OH-terminated amorphous SiO₂ (4.1 OH nm⁻²), reaction C3H9Si* + H2O → C3H10OSi + H* at a full inhibitor layer of (dimethylamino)trimethylsilane (bound by SiMe3(NMe2) + H* → SiC3H9* + C2H7N; 2.8 per nm²), 1.45 nm² supercell | rev-vdW-DF2//r2SCAN+rVV10 (remark: r2SCAN+rVV10 missed its lab check on layers' densities and losses; one patch of a glass that a learned potential made; the slab has a lower form) | barrier height measured from the adsorbed state 1.63 eV | apparent barrier (transition state vs. separated reactants) 1.15 eV | ΔE, separated reactants → adsorbed products -0.17 eV | reaction energy from the separated reactants to the separated products 0.29 eV | desorption energy of the gaseous by-product 0.46 eV